Simulation summary

Formula; Symmetry; Theory; Electron effective mass [electron masses]
NaReO₄; I4₁/a; PBEsol; 3.26